Crystal & Space group & Case & Method & Cell volume per atom [Å³/atom] \\
\hline
ordered Si0.5Ge0.5 & Imm2 & +2% isotropic strain within the (001) plane & PBE & 22.8 \\
Ag1 Re1 & Cmmm & - & r²SCAN & 15.9 \\
K1 O6 Sc1 Zr2 & Amm2 & - & r²SCAN & 14.1 \\
Bi1 Hf2 Li1 O6 & I-42m & at a pressure of 4 GPa & PBEsol & 12.5 \\
Bi2 Ni3 Sn2 & C2/m & - & r²SCAN & 19.3 \\
Lu2CH2 & I-4m2 & - & PET-OMat-S (machine-learned potential) & 20.0 \\
Ti3Sn & Cmcm & -1% uniaxial strain along [010] & PBEsol & 17.2 \\
ordered Ti0.5Zr0.5SiO4 & I-4m2 & - & MACE-MPA-0 (machine-learned potential) & 10.7 \\
Ge1 Hf1 O7 Y2 & Cm & at a pressure of 5 GPa & PET-MAD-S 1.6 (machine-learned potential) & 12.0 \\
Ba2 O6 Ru1 Ti1 & Fm-3m & - & r²SCAN & 12.8 \\
Ge1 O3 Sn1 & Amm2 & - & MACE-MPA-0 (machine-learned potential) & 13.9 \\
In4GaAs2Bi3 & I-4m2 & - & SevenNet-0 (machine-learned potential) & 34.1 \\
PtNi5Al2 & R-3m & at 4 GPa & PBE & 11.9 \\
Ag3 Al1 O3 & R32 & - & PBEsol & 14.2 \\
Ge2SeTe & R-3m & - & optB88-vdW & 26.0 \\
Hf2ZrO6 & P-3m1 & - & r²SCAN & 10.9 \\